DFT results

Q: What does vdW-DF-cx give for CuCo2O2S2 (Imma) (remark: doubtful: it includes the strain energy of another functional's geometry)?
A: The E_form is -0.74 eV/atom.

Task: estimate the DFT (PBEsol) result for NbSTe (R3m).
Answer: E_form -0.79 eV/atom

Q: What does DFT (PBEsol) give for HAlS2 (Pnma)?
A: The E_form is -0.75 eV/atom.

Task: estimate the DFT (PBE) result for BaY2Zr (P-6m2) (remark: doubtful: it includes the strain energy of another functional's geometry).
Answer: E_form 0.25 eV/atom

Task: estimate the DFT (PBE) result for GeHf5N8 (Pm).
Answer: E_form -1.19 eV/atom

Q: What does PET-OMat-S+D3(BJ) (machine-learned potential) give for Hf3Si3P8 (C2)?
A: The E_form is -0.36 eV/atom.

Task: estimate the DFT (PBEsol) result for Ga3P2As (Cc).
Answer: E_form -0.37 eV/atom

Q: What does revPBE give for MgSnP2 (P3m1)?
A: The E_form is -0.24 eV/atom.

Q: What does PET-OMAD-S+D3(BJ) (machine-learned potential) give for NaTaS3 (R3c)?
A: The E_form is -1.05 eV/atom.

Task: estimate the DFT (PBE) result for gallium sesquiselenide (P6_122) (remark: doubtful: it includes the strain energy of another functional's geometry).
Answer: E_form -0.55 eV/atom
As measured, Ga2Se3 (phase not stated) has a formation enthalpy of -405.85 kJ/mol, or -0.84127 eV/atom (298 K).

Task: estimate the MACE-MPA-0 (machine-learned potential) result for ZrTiGe4O12 (C2).
Answer: E_form -2.31 eV/atom

Q: What does PBE+D3(BJ) give for W3NbS4Se4 (P-6m2)?
A: The E_form is -0.80 eV/atom.

Task: estimate the DFT-LDA result for SnHfO4 (P2_1/c) (remark: doubtful: it includes the strain energy of another functional's geometry).
Answer: E_form -2.88 eV/atom

Task: estimate the rev-vdW-DF2 result for VNiSi (F-43m) (remark: doubtful: it includes the strain energy of another functional's geometry).
Answer: E_form -0.31 eV/atom

Q: What does rev-vdW-DF2 give for PbSnCO (R3m)?
A: The E_form is 0.04 eV/atom.

Q: What does MS2 give for ordered Sn0.5Si0.5O2 (C2) (remark: doubtful: it includes the strain energy of another functional's geometry)?
A: The E_form is -2.00 eV/atom.

Task: estimate the PET-OMat-S (machine-learned potential) result for Ga2AlSbAs2 (Cm).
Answer: E_form -0.29 eV/atom

Q: What does PW91 give for Pb2ZrHfO6 (I4mm) (remark: doubtful: it includes the strain energy of another functional's geometry)?
A: The E_form is -2.59 eV/atom.

Task: estimate the SevenNet-l3i5 (machine-learned potential) result for orthorhombic magnesium germanium nitride (Pna2_1).
Answer: E_form -0.62 eV/atom

Task: estimate the DFT-LDA result for niobium monophosphide (Fm-3m).
Answer: E_form -0.71 eV/atom

Q: What does SevenNet-0 (machine-learned potential) give for Ca3CdCu2O6 (P2/m)?
A: The E_form is -1.77 eV/atom.

Task: estimate the DFT-LDA result for Cs2Ag2TiS4 (P4_2/mcm) (remark: doubtful: it includes the strain energy of another functional's geometry).
Answer: E_form -1.13 eV/atom

Q: What does DFT (PBE) give for ordered Ga0.625Al0.375As (P3m1) (ordering with P3m1 symmetry, 25% of pairs unlike)?
A: The E_form is -0.39 eV/atom.

Task: estimate the r2SCAN meta-GGA result for BaSrRu2O6 (Fm-3m) (remark: doubtful: it includes the strain energy of another functional's geometry).
Answer: E_form -2.04 eV/atom

Q: What does PBE+U give for Ba3Fe2O5 (Immm)?
A: The E_form is -2.37 eV/atom.

Q: What does PBE+U give for Tl2CoGe2O6 (C222_1)?
A: The E_form is -1.68 eV/atom.

Task: estimate the revPBE result for Pb2ZrSnO6 (P4/mmm) (remark: doubtful: it includes the strain energy of another functional's geometry).
Answer: E_form -1.75 eV/atom

Q: What does MACE-MPA-0 (machine-learned potential) give for W2MoCrC4 (Pmm2)?
A: The E_form is -0.02 eV/atom.

Task: estimate the r2SCAN meta-GGA result for mercury(II) sulfate (Pmn2_1).
Answer: E_form -1.14 eV/atom
As measured, it has a formation enthalpy of -1.22 eV/atom (orthorhombic).

Task: estimate the PW91 result for CdZn5S3Se3 (Cm) (remark: doubtful: it includes the strain energy of another functional's geometry).
Answer: E_form -0.68 eV/atom

Task: estimate the DFT (PBEsol) result for ScBi2AlO6 (R3).
Answer: E_form -2.33 eV/atom

Q: What does PBE+U give for Na2Cr2MnO7 (P-42_1m)?
A: The E_form is -1.91 eV/atom.